Simulation summary

amorphous Ga-Zn mixed oxide with a molar Ga-to-Zn ratio of 2:1, H on metal at an O vacancy holding two H (charge 0) by LAK on r²SCAN geometries (remark: such values missed their lab check, which had only other elements; a learned potential made the glass) → unsigned quadrupolar coupling C_Q of the ²H nucleus, average of 4 sites 0.087 MHz, unsigned quadrupolar coupling C_Q of the ²H nucleus, lowest value among 4 sites 0.074 MHz, upper end of the range of ²H C_Q magnitudes at 4 sites 0.100 MHz, SD (1σ) of abs(C_Q) for ²H over 4 sites 0.012 MHz
free-standing (112) slab of tetragonal (P42/nmc) Hf0.5Zr0.5O2 with 8 cation layers, Miller indices referred to a 3.6 × 3.6 × 5.2 Å cell, alternating Hf and Zr planes, 1 O each replaced by 2 F per surface per 37 Å² cell by r²SCAN+rVV10 (remark: not checked against measurements; the film left that phase as it relaxed, and what it became depends on the search) → mean bond distance for surface fluorine with 1 nearest-neighbour cation 1.91 angstrom, average Bader charge q(F) at surface sites with 1 nearest-neighbour cation -0.70 e, mean d(M–F_2c) at the surface 2.19 angstrom, mean Bader charge q_B of μ_2-F at the surface -0.78 e, mean d(M–O_3c) at the surface 2.10 angstrom, mean Bader charge q_B of μ_3-O at the surface -1.30 e
bond scission of adsorbed SiClCH3 that gives SiCH3* and Cl* on copper (111) by r²SCAN+rVV10//rev-vdW-DF2 (remark: not checked against measurements) → energy of reaction with all species adsorbed separately -0.25 eV
wurtzite AlN with 8.33% Y on the cation sublattice, film orientation (0001), -1% biaxial strain, Al44Y4N48 simulation cell, one quasi-random structure by LDA (remark: not checked against measurements) → unit-cell parameter a 3.118 angstrom, lattice parameter c 5.022 angstrom